{"compound": "delta′-dititanium nitride", "space_group": "I4_1/amd, #141", "system": "substitutional La on the Ti site, 1 in every 20 substituted", "method": "vdW-DF-cx", "N(E) within ~0.4 eV of EF [states/eV per atom]": 0.591}